Simulation summary

| compound | symmetry | system | theory | remark | result |
|---|---|---|---|---|---|
| SnGeN2 | I-42d | on the lattice of ZnGeN2 | GGA-PBEsol | - | lowest zone-centre optic mode frequency (negative when imaginary) -277.3 cm⁻¹ |
| CdMg4S4Se | #119 | biaxially strained by -1.5% in the (110) plane | r²SCAN | - | lowest zone-centre optic mode frequency (negative when imaginary) 53.03 cm⁻¹; average ε_∞ 4.164; long-wavelength refractive index n_∞ averaged over polarisation directions 2.041 |
| Zr2Ni2Sn | #65 | - | HSE | - | lowest zone-centre optic mode frequency (negative when imaginary) 91.69 cm⁻¹ |
| La2PdZnAs2O2 | #115 | uniaxially strained by -0.8% along [100] | MACE-MPA-0 (machine-learned potential) | - | lowest zone-centre optic mode frequency (negative when imaginary) 57.63 cm⁻¹ |
| Nb2Ta3 | C2/m | - | HSE | - | lowest zone-centre optic mode frequency (negative when imaginary) 66.10 cm⁻¹ |
| Sb2SiO5 | #36 | - | HSE | doubtful: it relaxed to a cell whose proportions differ from the given one's by over 8% | lowest zone-centre optic mode frequency (negative when imaginary) 47.05 cm⁻¹ |
| HgZnSn2Bi4 | #82 | - | SevenNet-l3i5 (machine-learned potential) | - | lowest zone-centre optic mode frequency (negative when imaginary) 12.41 cm⁻¹ |
| C49 TiSi2 | - | - | DFT-LDA | - | lowest zone-centre optic mode frequency (negative when imaginary) 196.8 cm⁻¹ |
| InGaPSb | #156 | - | PBEsol+D3 | - | lowest zone-centre optic mode frequency (negative when imaginary) 40.01 cm⁻¹ |
| In3GaSe3S | #8 | uniaxially strained by +0.5% along [001] | rVV10 | - | lowest zone-centre optic mode frequency (negative when imaginary) 41.32 cm⁻¹ |
| Al5N2P3 | #160 | uniaxially strained by -2.4% along [11-20] | GGA-PBEsol | - | lowest zone-centre optic mode frequency (negative when imaginary) 66.31 cm⁻¹ |
| FrRbTiCl6 | F-43m | - | r²SCAN+D3(BJ)-ATM | - | lowest zone-centre optic mode frequency (negative when imaginary) 49.20 cm⁻¹; average ε_∞ 3.122; long-wavelength refractive index n_∞ averaged over polarisation directions 1.767; refractive index difference n_e − n_o 0.000 |
| Ta2Fe2Ir3Rh | Fmmm | - | MACE-MPA-0 (machine-learned potential) | - | lowest zone-centre optic mode frequency (negative when imaginary) 39.54 cm⁻¹ |
| chalcopyrite AgTlSe2 | #122 | biaxially strained by -0.75% in the (100) plane | PET-OMAD-S (machine-learned potential) | - | lowest zone-centre optic mode frequency (negative when imaginary) 29.99 cm⁻¹ |
| In6NP2As3 | #156 | biaxially strained by -2% in the (0001) plane | PET-OMAD-S (machine-learned potential) | - | lowest zone-centre optic mode frequency (negative when imaginary) 26.49 cm⁻¹ |
| Cu4SnSb | #123 | - | PET-OMat-S (machine-learned potential) | - | lowest zone-centre optic mode frequency (negative when imaginary) 30.10 cm⁻¹ |